{"formula": "wurtzite InN", "sg": "P6_3mc", "case": "As replacing N (AsN), charge-neutral", "xc": "DFT (r2SCAN)", "displacement of As from the lattice site [Å]": 0.04}